Within rev-vdW-DF2, an ordered monolayer of the phosphonic acid C6H6F9O3P (R-PO(OH)2 → RPO3H* + H*, R = 1H,1H,2H,2H-perfluorohexyl, H* on a surface anion) on bare m-HfO2(001) surface (areal density 1.9 nm⁻², 1-molecule supercell) (remark: protons moved, so the layer isn't quite the equation's product; includes a rearrangement of the surface) is found to have a number of gauche defects in the tails of 0 per cell, an average number of molecule–surface bonds of 5 per molecule and a mean bond length between adsorbate O and surface Hf of 2.27 Å.
the fluorine-on-oxygen substitutional defect in amorphous indium-gallium-zinc oxide (In:Ga:Zn molar ratio of 3:1:2) (site: O, original coordination: 4 In (2.08, 2.16, 2.20, 2.28 Å)) was studied in hybrid DFT (HSE06) (remark: a learned potential made the glass; not checked against measurements; one site in one model; one of its charges may have a lower form), where its E_CBM - E(1+/1-) equals -0.71 eV.
Within RPBE molecular dynamics, one impact of a neutral 25 eV Ar atom on amorphous SiO2 with Si-CH3 at a density of 4.1 nm⁻² (0° incidence, targeted 0.1 Å from the center of the widest gap between the uppermost atoms, passing 1.83 Å from O at −1.7 Å and 1.53 Å from O at −2.5 Å relative to the top, 0 K slab) (remark: not checked against measurements; one trajectory, not a mean; a learned potential made the glass) is found to have a number of slab bonds that remain broken of 0.00.
Within r2SCAN ΔSCF on r2SCAN+rVV10 geometries, an N atom (bonded to 2 H and C, and to Ta of the surface) of intact adsorbed aniline on amorphous Ta2O5 surface at a coverage of 4.7 OH per nm² (adsorbed at an areal density of 0.79/nm²) (remark: not checked against measurements; one small patch, and a learned potential made the glass; the surface is metastable, as it has a lower form) is found to have a N 1s binding energy minus that of N bonded to 2 H and C in gas-phase aniline of -0.44 eV, an initial-state part of the N 1s shift (relative to N bonded to 2 H and C in gaseous aniline) of 0.96 eV and a final-state (screening) part of the N 1s shift (relative to N bonded to 2 H and C in gaseous aniline) of -1.40 eV.